Computed values

DFT (PBEsol) predicts that Ba₂GaTaO₆ (Fm3̄m) has a formation energy of -2.88 eV/atom.
PET-OMAD-S (machine-learned potential) gives TiNbRu₄Al₂ (P4/mmm) (remark: without LO-TO splitting) a highest zone-center phonon frequency of 367 cm-1.
DFT (r2SCAN) predicts that CsSnBrI₂ perovskite (P4/mmm) (-0.75% isotropic strain within the (001) plane) has a mean in-plane stress, positive in tension of -0.364 GPa.
rVV10 predicts that ottemannite Sn₂S₃ (+2% isotropic strain within the (010) plane) has a longest distance from Sn to its first shell of neighbours of 3.468 Å and a strain normal to the (010) plane of -0.966 %.
DFT (PBE) predicts that Ba₂FeNbO₆ (P4/mmm) has a density of states within about 0.2 eV of the Fermi level of 0.256 states/eV per atom, a spin polarisation near the Fermi level of -44.87 % and a largest spin moment on one atom of 3.347 μB.
MACE-MPA-0 (machine-learned potential) predicts that AuGa2 (Fm-3m) has a shear modulus (Hill average) of 13.73 GPa, a Young's modulus (Hill average) of 38.57 GPa, an elastic constant C11 of 78.60 GPa, an elastic constant C12 of 61.42 GPa and an elastic constant C44 of 18.80 GPa.
DFT (PBE) gives K₂S₃ (Cmc2₁) a hole mass (harmonic mean over directions) of 2.240 m_e.
DFT (PBE) gives Sn3Si2GeO12 (P2) (at 10 GPa) (remark: doubtful) a hole mass (harmonic mean over directions) of 5.009 m_e.
LAK gives FePtPd (Imm2) a computed band gap of 0.00 eV.
rev-vdW-DF2 gives SnSi₅C₄Ge₂ (P3m1) (under biaxial strain of +1.5% in the (101̄0) plane, other dimensions fixed) a density of states within about 0.4 eV of the Fermi level of 0.172 states/eV per atom.
GFN1-xTB (tight binding) gives HfSi₅N₈ (I4̄) a mean electron effective mass of 4.35 m_e.
PET-MAD-S 1.6 (machine-learned potential) gives YInAs₄Al₂N₈ (Cm) a lowest optical phonon at the zone centre (negative if imaginary) of -504.8 cm⁻¹.
PBE+D3 gives KLaSn₂O₆ (P4/mmm) (uniaxial strain ∥ [001]: +2%) (remark: doubtful) a hole mass (harmonic mean over directions) of 2.227 m_e.
DFT (PBEsol) gives Ge₆Sn₂Se₇Te (Pm) a density of 5.958 g/cm³, a mean distance to the nearest neighbour of 2.701 Å, a lattice constant a of 9.873 Å, a lattice constant b of 4.022 Å, a lattice constant c of 10.09 Å and a β of the conventional cell of 109.7 °.
DFT (r2SCAN) gives KScHf₂O₆ (I4̄2m) a formation energy of -3.36 eV/atom.
DFT (PBE) gives Ta₃Mo₃ZnGe (R3) (uniaxial strain ∥ [0001]: +0.8%) a mean transverse strain of -0.268 %.